| Compound | Symmetry | Functional | Result |
|---|---|---|---|
| monoclinic Cs2AlP3O10 | P2_1/c | DFT-r2SCAN | hole band mass in a direction inclined at 2° to [001] 3.9 mₑ; hole effective mass at 2° from the a* axis 14 mₑ; hole effective mass along [010] 19 mₑ |
| trigonal BiTiSbO6 | P312 | DFT-r2SCAN | ab-plane hole mass 0.79 mₑ; hole effective mass along c 0.53 mₑ |
| rhombohedral lanthanum lutetium oxide | R-3c | DFT-r2SCAN | ab-plane hole mass 1.5 mₑ; hole effective mass along c 0.91 mₑ |
| tetragonal Rb2NbSBr5 | I4mm | r2SCAN+rVV10 | ab-plane hole mass 2.4 mₑ; hole effective mass along c 0.91 mₑ |